Simulation summary

Zr3S2Se4 (space group R3) | SevenNet-l3i5+D3(BJ) (machine-learned potential) (remark: without LO-TO splitting) | maximum zone-center phonon frequency (no LO-TO splitting): 332 1/cm
LuCoPO (space group P4/nmm), under biaxial strain of -1.5% in the (001) plane | r²SCAN (remark: without LO-TO splitting) | maximum zone-center phonon frequency (no LO-TO splitting): 595 1/cm
La4TeSe3At4 (space group Cm) | HSE06+D3(BJ) | volume per atom: 37.6 Å3/atom
Li3YAs2 (space group P-3m1) | PET-OMAD-S (machine-learned potential) | lowest q = 0 optical phonon frequency ν_opt (minus sign if imaginary): 126.8 1/cm
MgCd2ZnSe4 (space group Pm) | r²SCAN+D3(BJ) | average ε∞: 5.725 | static refractive index n(0) averaged over directions: 2.393
Nb3Co2In3 (space group P-62m) | PET-OMat-S (machine-learned potential) | volume per atom: 17.5 Å3/atom
LaInSe2 (space group R3m) | rVV10 | directionally averaged hole effective mass (harmonic mean): 0.321 m_0
In2Al3As4Sb (space group Cm) | HSE06 | calculated direct band gap: 1.462 eV
GeSi3 (space group P-6m2) | optPBE-vdW | volume per atom: 21.3 Å3/atom
SrCu2O2 (space group I4_1/amd) | PBEsol | enthalpy of formation: -1.42 eV atom⁻¹
NiAs-type TiSe (space group P6_3/mmc), under biaxial strain of +1% in the (11-20) plane | rVV10 | density of states within about 0.2 eV of the Fermi energy: 0.675 states/eV per atom | energy relative to the unstrained structure: 1.991 meV per atom | average of the two in-plane principal stresses (tension taken as positive): 1.930 GPa
PbGe2Te3 (space group Cm), under biaxial strain of -2% in the (001) plane | PBEsol | lowest q = 0 optical phonon frequency ν_opt (minus sign if imaginary): 43.98 1/cm